First-principles data

Sb4SSe3Te2 (R3m), -3% biaxial strain in the (0001) plane
functional: HSE06+D3
ε⊥ (normal to the (0001) plane): 2.918 %

TaMo3Se8 (P-6m2), +1.6% biaxial strain in the (0001) plane
functional: r2SCAN+D3(BJ)
ε⊥ (normal to the (0001) plane): -0.650 %

Ga3Mn2 (P-3m1), -1.2% (0001) biaxial strain
functional: DFT (PBEsol)
ε⊥ (normal to the (0001) plane): 0.398 %

PdHfSb (P-62m), -0.5% (0001) biaxial strain
functional: DFT (r2SCAN)
ε⊥ (normal to the (0001) plane): 0.653 %

Ni2TiSi6 (P-3m1), -3% (0001) biaxial strain
functional: DFT (r2SCAN)
ε⊥ (normal to the (0001) plane): 1.768 %

SiP2O6F2 (P-3), +1.5% (0001) biaxial strain
functional: HSE06+D3
ε⊥ (normal to the (0001) plane): -1.852 %

Ni3Sn-type InNi3, +1.5% (0001) biaxial strain
functional: DFT (PBEsol)
ε⊥ (normal to the (0001) plane): -1.135 %

La12PdAuIn4 (P-62m), -0.75% biaxial strain in the (0001) plane
functional: DFT (r2SCAN)
ε⊥ (normal to the (0001) plane): 0.974 %

ordered WSSe0.5Te0.5 (P3m1), -3% (0001) biaxial strain
functional: r2SCAN+D3(BJ)
ε⊥ (normal to the (0001) plane): 1.223 %

corundum-type Ta2Mg4O9 (P-3c1), +1.5% (0001) biaxial strain
functional: hybrid DFT (HSE06)
ε⊥ (normal to the (0001) plane): -0.849 %

Pt2LaSrP2 (P-3m1), +2% (0001) biaxial strain
functional: DFT (r2SCAN)
ε⊥ (normal to the (0001) plane): -1.376 %

Sn6CuAu3Ni2 (P-31m), +0.5% (0001) biaxial strain
functional: DFT (r2SCAN)
ε⊥ (normal to the (0001) plane): -0.436 %

YAgSn (P63mc), +3.6% biaxial strain in the (0001) plane
functional: DFT (r2SCAN)
ε⊥ (normal to the (0001) plane): -2.104 %

Zr3S2Se2Te2 (P-3m1), +2% (0001) biaxial strain
functional: r2SCAN+D3(BJ)
ε⊥ (normal to the (0001) plane): -1.060 %

Ga2Al4P5As (P3m1), -3% biaxial strain in the (0001) plane
functional: hybrid DFT (HSE06)
ε⊥ (normal to the (0001) plane): 1.521 %

MAX-phase InZr2N, +1.6% (0001) biaxial strain
functional: DFT (r2SCAN)
ε⊥ (normal to the (0001) plane): -1.268 %